We ran PBEsol on HSE06 geometries on interstitial manganese (Mn_i) in zincblende SiGe (an ordered alloy, charge +2, spin 5/2, about Td symmetry, nucleus: Ge with 4 Si at 2.40 Å, 4.91 Å from the atom with the most spin, mean of 4 alike) (remark: the isotropic part lacks core polarization) and found that its isotropic ⁷³Ge hyperfine coupling a is -0.21 MHz and its axial ⁷³Ge hyperfine coupling b (A∥ = a + 2b) is -0.33 MHz.

We ran r²SCAN+rVV10 on a single Na adatom on diamond(111) passivated by one H per top-layer C atom (remark: this method missed its lab check on barriers; a barrier under about 0.01 eV isn't resolved) and found that its hopping diffusion barrier in the easiest direction is 0.001 eV.

We ran rev-vdW-DF2 on an ordered monolayer of the carboxylic acid C12H25NO2 (R-COOH → RCOO* + H*, R = 11-aminoundecyl, H* on a surface anion) on adsorbate-free rutile-type TiO2(110) (packing density 5.23 molecules/nm², 2 per supercell) (remark: this kind of calculation missed its lab check; sensitive to the slab's thickness; such changes were mostly too negative; not every molecule is bonded to the surface; protons moved, so the layer isn't quite the equation's product) and found that its change in work function on coating (the step in the vacuum level, with no band bending) is -2.16 eV.

When the removal of one surface atom as GeH3(g) on H-terminated Ge(110) (one H per top Ge atom) with 8.8 H per nm² additionally adsorbed (1.36 nm² slab cell) is calculated with HSE06//r²SCAN+rVV10 (remark: not checked against measurements; a rebuilt layer, which a real surface needn't reach; an upper bound), the removal energy (at the easiest site found, with any ligands taken from the surface) is 2.43 eV.

We ran LDA on rutile TiO2 with 2 Ti replaced by Zn and 4 by Sb in a supercell of 12 formula units (lowest arrangement found, stress-free, space group Cmmm, the ideal rutile cell's axes a ≤ b, single domain at 0 K and fixed strain) (remark: the same calculation in r2SCAN+rVV10 missed its lab check; undoped rutile TiO2 comes out much too soft) and found that its lowest principal static permittivity is 19.2, its middle principal static permittivity is 26.4 and its highest principal static permittivity is 36.8.

When a Ga atom (bonded to 5 O; 3.73 Å from the defect) at an O vacancy holding two H (charge +2; as one H on metal and a hydroxyl; the missing O was bonded to 2 In and 2 Zn; nearest metals In at 1.9 Å, Zn at 2.1 Å, Zn at 2.2 Å, In at 2.6 Å and Zn at 3.7 Å) in non-crystalline In–Ga–Zn oxide with [In]:[Ga]:[Zn] = 5:1:3 is calculated with HSE06 on r²SCAN geometries (remark: such values missed their lab check; a learned potential made the glass; the sign means little, as η is near 1), the quadrupole coupling C_Q of ⁷¹Ga is -9.9 MHz.

When an O atom (bonded to 1 In and 2 Ga at 1.86 to 2.24 Å) in non-crystalline In–Ga–Zn oxide with [In]:[Ga]:[Zn] = 3:2:1 (undefected host, quenched structure no. 5) is calculated with LAK on r²SCAN geometries (remark: such values missed their lab check; a learned potential made the glass), the quadrupole coupling C_Q of ¹⁷O is 5.13 MHz.

We ran r2SCAN on an O atom (bonded to 1 In and 2 Ga; 3.38 Å from the defect) at an O vacancy holding one H (charge +1; as H on metal; the missing O was bonded to 3 In and 1 Zn; nearest metals In at 2.0 Å, In at 2.1 Å, Zn at 2.5 Å, In at 2.6 Å and Zn at 3.2 Å) in non-crystalline In–Ga–Zn oxide with [In]:[Ga]:[Zn] = 2:1:3 (remark: such values missed their lab check; a learned potential made the glass) and found that its quadrupole coupling C_Q of ¹⁷O is 4.89 MHz and its field-gradient asymmetry η is 0.27.

We ran r²SCAN+rVV10 on the reaction O-H* + YCp3 → O-Y(C5H5)2* + CpH (first ligand exchange) on hydroxylated bixbyite Y2O3(111), with 3.1 bridging OH per nm² (1.94 nm² cell) and found that its Bader charge of the reacting H atom at the transition state is 0.36 e and its Bader charge of the reacting Y atom at the transition state is 2.08 e.

When Be on In's site next to N on P's site in zinc-blende InP in F-43m (in its lowest form at each charge) is calculated with DD-r²SCAN (remark: the pair may not be bound), the transition level above valence band (+2/-1) is 0.06 eV, the pressure coefficient of the transition level's height above the valence band (+2/-1) is -135 meV/GPa and the pressure coefficient of the transition level's depth below the conduction band (+2/-1) is 223 meV/GPa.

When random substitution of titanium by molybdenum in TiSi2 (titanium silicide) in Fddd, orthorhombic (6.2 defects per 100 lattice sites, i.e. 19% of the Ti sublattice) is calculated with PBEsol, the root-mean-square displacement of the atoms from their lattice sites is 0.02 Å and the largest principal strain against the perfect crystal at equal volume (in any cell, uncertain by up to 2 points) is 0.3 %.

When one N adatom on bare α-quartz SiO2(0001) with a siloxane-closed (Si–O–Si) termination is calculated with rev-vdW-DF2 (remark: not checked against measurements; the adatom is metastable, as it's lower once it enters or rearranges the surface), the adsorption energy from the free atom (negative if bound) is -0.074 eV.

We ran PBEsol on the band of the C-O stretch of O bonded to C and two W (one mode per cell) at the reacting site after the step Ru(dmbd)(CO)3 → Ru(dmbd)(CO)2* + CO* (dmbd = 2,3-dimethylbutadiene) on bare W(110) surface (1.1 nm² per periodic cell) (remark: not checked against measurements; the product may have lower forms) and found that its infrared intensity (per cell, field normal to the surface) is 3.4 km/mol.

We ran HSE06 on r²SCAN+rVV10 geometries on 2H-WSe2 (P63/mmc) with a substitutional O_Se density of 6.7×10²⁰ cm⁻³ (2.08% of the Se sublattice) (bulk layered material, ordered neutral dopants, lattice constants fixed at pristine r2SCAN+rVV10 values, SOC neglected) (remark: not checked against measurements) and found that its number of free carriers per dopant in the host's bands is 0.00, its calculated band gap of the undoped host is 1.497 eV and its calculated gap between the doped cell's filled and empty bands (at the sampled k-points) is 1.481 eV.

When the etch step *GaF + HF(g) → *GaF-F + H (on 1 P) (HF splitting its H-F bond; once the site has reacted with 1 HF) on (110)-oriented GaP with a clean surface (1.25 nm² slab cell) is calculated with r²SCAN+rVV10 (remark: not checked against measurements), the activation barrier (from the adsorbed state) is 1.44 eV and the transition-state energy (relative to the separated reactants) is 0.36 eV.

We ran r2SCAN on an O vacancy near the interface of m-HfO2(001) on a-SiO2 (d_int = 6.2 Å (in a-SiO2, from interface #1)) (remark: one site in one model; shallow levels aren't counted; includes a wider rearrangement of the stack) and found that its stable charge with the Fermi level at the VBM of monoclinic HfO2 is 2 e and its stable charge with the Fermi level at the CBM of monoclinic HfO2 is 0.00 e.

We ran r²SCAN molecular dynamics on the recoil ejection of Ga from the surface of bare (110)-oriented In0.5Ga0.5As surface (1.46 nm² cell at 0 K, Ga with 3 Ga-As bonds to the surface lying 0.84 Å below the highest atom, kick at 50° from the outward normal and a random open azimuth) (remark: not checked against measurements; it passes close to another atom; a weaker kick sends it skimming sideways, and might free it in the end; from the kinematics of one elastic head-on hit from behind, so not a sputtering threshold) and found that its minimum He ion energy to give the threshold recoil is 54.3 eV, its minimum Ne ion energy to give the threshold recoil is 16.0 eV, its minimum Ar ion energy to give the threshold recoil is 12.0 eV, its minimum Kr ion energy to give the threshold recoil is 11.2 eV, its minimum Xe ion energy to give the threshold recoil is 12.3 eV and its minimum electron energy to give the threshold recoil is 278 keV.

When outward hopping of H atoms at the TiSi(210) surface with Si/Ti termination (axes b < c < a, 1.0 H atoms/nm², from its most stable site 2.15 to 4.3 Å deep to that up to 2.15 Å deep, no tunneling) is calculated with rev-vdW-DF2 + harmonic transition-state theory (remark: not checked against measurements), the log10 of the rate constant in s⁻¹ (200 °C) is 5.7, the log10 of the rate constant in s⁻¹ (300 °C) is 7.0 and the log10 of the rate constant in s⁻¹ (400 °C) is 8.0.

We ran BEEF-vdW on rev-vdW-DF2 geometries on an ordered monolayer of the carboxylic acid C11H5F17O2 (R-COOH → RCOO* + H*, R = 1H,1H,2H,2H-perfluorodecyl, H* on a surface anion) on adsorbate-free rutile-type GeO2(110) (packing density 2.24 molecules/nm², 2 per supercell) (remark: this kind of calculation missed its lab check; sensitive to the slab's thickness; such changes were mostly too negative) and found that its change in work function on coating (the step in the vacuum level, with no band bending) is -1.74 eV.

When gaseous Co(SiCl3)(CO) (name: carbonyl(trichlorosilyl)cobalt) is calculated with G0W0@ωB97X-D3(BJ)//ωB97X-D3(BJ) (remark: not checked against measurements), the binding energy of occupied level 7 (counted from the highest, with levels of like energy grouped) is 11.5 eV, the binding energy of occupied level 8 (counted from the highest, with levels of like energy grouped) is 11.5 eV, the binding energy of occupied level 9 (counted from the highest, with levels of like energy grouped) is 11.9 eV, the binding energy of occupied level 10 (counted from the highest, with levels of like energy grouped) is 12.0 eV, the binding energy of occupied level 11 (counted from the highest, with levels of like energy grouped) is 12.9 eV and the binding energy of occupied level 12 (counted from the highest, with levels of like energy grouped) is 13.0 eV.

When the hydrogen-hafnium pair (H_i–Hf_Al) in wurtzite AlN in P6_3mc, hexagonal (charge +1, spin 1/2, about Cs symmetry, nucleus: N with 4 Al at 1.90 to 1.92 Å and 1 H at 2.05 Å, 2.05 Å from the atom with the most spin, mean of 2 alike) is calculated with HSE06 (remark: this charge is never the stable one), the isotropic ¹⁴N hyperfine coupling a is 13.3 MHz, the axial ¹⁴N hyperfine coupling b (A∥ = a + 2b) is 4.52 MHz, the quadrupole coupling eQVzz/h of ¹⁴N is 0.39 MHz, the field-gradient asymmetry η is 0.31, the net spin on the atom (in its Voronoi cell) is 0.082 electrons and the net s spin on the atom (in its PAW sphere) is 0.006 electrons.

We ran LAK on r²SCAN geometries on an O atom (bonded to 1 In and 2 Ga; 3.85 Å from the defect) at two interstitial H from a split H2 (charge 0; as one H on metal and a hydroxyl; the metals nearest to either H are Zn at 1.7 Å, Zn at 1.7 Å, Zn at 2.3 Å, Ga at 2.4 Å and Ga at 2.6 Å) in amorphous InGaZnO4 of low density (5.53 g/cm³) (remark: such values missed their lab check; a learned potential made the glass) and found that its quadrupole coupling C_Q of ¹⁷O is 5.77 MHz.

We ran r²SCAN+rVV10 on Y/InSe monolayer with one upper-face Se monovacancy (one Y atom, no substrate) (deposited from above, final relaxed position, 63 atoms in the periodic sheet) and found that its highest filled level relative to the vacuum (on the atom's side) is -4.71 eV and its lowest empty level relative to the vacuum (on the atom's side) is -4.03 eV.

When interstitial palladium (Pd_i) in WSi2 (tungsten silicide) in I4/mmm, tetragonal is calculated with PBEsol on r²SCAN geometries (remark: not checked against measurements; may not be converged with the cell's size), the solution energy (against bulk Pd) is 4.24 eV.